First-principles data

HSE gives O on C's site next to a vacancy of C in 3C-SiC [F-43m] (in its lowest form at each charge) (remark: not checked against measurements) a relaxation volume at charge +1, Fermi level at the top of the valence band of -2.5 Å^3, a defect relaxation volume in charge state +1 at EF = E_CBM of -2.9 Å^3, a (dE_f/dε_∥)_min over orientations, (001) biaxial strain, tension positive, q = +1, EF = E_VBM of 10 meV/%, a (dE_f/dε_∥)_max over orientations, (001) biaxial strain, tension positive, q = +1, EF = E_VBM of 68 meV/%, a strain derivative of the defect formation energy for uniaxial stress along [110] (tensile strain positive), charge state +1, EF at the VBM, minimum over defect orientations of -109 meV/% and a formation energy change per unit tensile strain under [110] uniaxial stress, highest value over orientations, q = +1, EF at the valence band maximum of 180 meV/%.

DD-r²SCAN gives Nb on C's site in C [Fd-3m] (in its lowest form at each charge) a relaxation volume at charge +1, Fermi level at the top of the valence band of 14.6 Å^3, a defect relaxation volume in charge state +1 at EF = E_CBM of 15.5 Å^3, a change in formation energy per unit tensile biaxial strain in the (001) plane for charge state +1 with the Fermi level at the valence band maximum of -762 meV/%, a strain derivative of the defect formation energy for uniaxial stress along [110] (tensile strain positive), charge state +1, EF at the VBM, minimum over defect orientations of -495 meV/% and a formation energy change per unit tensile strain under [110] uniaxial stress, highest value over orientations, q = +1, EF at the valence band maximum of -260 meV/%.

HSEsol predicts that Li_Be in wurtzite beryllia (lowest-energy configuration for each charge state) (remark: not checked against measurements) has a relaxation volume at charge +1, Fermi level at the top of the valence band of 6.2 Å^3, a defect relaxation volume in charge state +1 at EF = E_CBM of 14.1 Å^3, a change in formation energy per unit tensile biaxial strain in the (001) plane for charge state +1 with the Fermi level at the valence band maximum of -116 meV/%, a strain derivative of the defect formation energy for uniaxial stress along [100] (tensile strain positive), charge state +1, EF at the VBM, minimum over defect orientations of -71 meV/% and a formation energy change per unit tensile strain under [100] uniaxial stress, highest value over orientations, q = +1, EF at the valence band maximum of -29 meV/%.

r²SCAN predicts that O_i in TiAl2 [Cmmm] (axes labelled so that a is shorter than b) has a point-defect relaxation volume from a 216-site supercell calculation of 6.8 Å^3, a nearest defect atom–Al distance of 1.80 angstrom and a Bader net charge of the oxygen atom forming the defect of -1.74 e.

r²SCAN gives C_Al-C_Al in alpha-aluminum oxide [R-3c] (lowest-energy configuration for each charge state) (remark: not checked against measurements) a relaxation volume at charge +2, Fermi level at the top of the valence band of 2.7 Å^3, a defect relaxation volume in charge state +2 at EF = E_CBM of 18.6 Å^3, a change in formation energy per unit tensile biaxial strain in the (001) plane for charge state +2 with the Fermi level at the valence band maximum of 312 meV/%, a strain derivative of the defect formation energy for uniaxial stress along [100] (tensile strain positive), charge state +2, EF at the VBM, minimum over defect orientations of 63 meV/% and a formation energy change per unit tensile strain under [100] uniaxial stress, highest value over orientations, q = +2, EF at the valence band maximum of 145 meV/%.

r²SCAN gives V_O-V_O in hafnia [Pca21] (lowest-energy configuration for each charge state) (remark: the pair may not be bound; not checked against measurements) a relaxation volume at charge +4, Fermi level at the top of the valence band of 0.4 Å^3, a defect relaxation volume in charge state +4 at EF = E_CBM of 7.5 Å^3, a change in formation energy per unit tensile biaxial strain in the (001) plane for charge state +4 with the Fermi level at the valence band maximum of 31 meV/% and a slope of defect formation energy vs. tensile strain, uniaxial stress along [100], charge +4, Fermi level at the valence band edge of 15 meV/%.

r²SCAN gives Mn_B in boron nitride [F-43m] (lowest-energy configuration for each charge state) (remark: the spin is unsure; not checked against measurements) a V_rel (q = 0) of 10.3 Å^3, a (dE_f/dε_∥)_min over orientations, (001) biaxial strain, tension positive, q = 0 of -485 meV/%, a maximum dE_f/dε over defect orientations for biaxial tensile strain in the (001) plane, charge state 0 of -351 meV/%, a dE_f/dε for uniaxial stress ∥ [110] (ε > 0 in tension, q = 0, min. over orientations) of -244 meV/% and a rate of change of the formation energy with uniaxial-stress tensile strain along [110], q = 0, highest value over orientations of -177 meV/%.

r²SCAN predicts that Os_Si in osmium monosilicide [Pm-3m] has a point-defect relaxation volume from a 216-site supercell calculation of 5.9 Å^3, a nearest defect atom–Os distance of 2.59 angstrom, a Bader net charge of the osmium atom forming the defect of 0.09 e and a local magnetic moment of the Os defect atom, positive when parallel to the cell's total moment of 1.09 μB.

HSE predicts that Co_Ga in IGZO [P2/m] (ordered-cation model, ground-state structure for each q) (remark: not checked against measurements) has a relaxation volume at charge -1, Fermi level at the top of the valence band of 2.0 Å^3 and a defect relaxation volume in charge state -1 at EF = E_CBM of -1.7 Å^3.

r²SCAN gives Pt on Cu's site in Cu [Fm-3m] a point-defect relaxation volume from a 216-site supercell calculation of 5.1 Å^3, a nearest defect atom–Cu distance of 2.57 angstrom and a Bader net charge of the platinum atom forming the defect of -0.74 e.

DD-r²SCAN gives Br_O in monoclinic gallium(III) oxide (lowest-energy configuration for each charge state) (remark: not checked against measurements) a relaxation volume at charge +1, Fermi level at the top of the valence band of 13.2 Å^3, a defect relaxation volume in charge state +1 at EF = E_CBM of 20.4 Å^3, a change in formation energy per unit tensile biaxial strain in the (001) plane for charge state +1 with the Fermi level at the valence band maximum of -148 meV/% and a slope of defect formation energy vs. tensile strain, uniaxial stress along [100], charge +1, Fermi level at the valence band edge of -21 meV/%.

DD-r²SCAN gives P_Si in zirconium orthosilicate [I41/amd] (lowest-energy configuration for each charge state) (remark: not checked against measurements) a relaxation volume at charge +1, Fermi level at the top of the valence band of -1.7 Å^3, a defect relaxation volume in charge state +1 at EF = E_CBM of 2.6 Å^3, a change in formation energy per unit tensile biaxial strain in the (001) plane for charge state +1 with the Fermi level at the valence band maximum of -7 meV/% and a slope of defect formation energy vs. tensile strain, uniaxial stress along [100], charge +1, Fermi level at the valence band edge of -3 meV/%.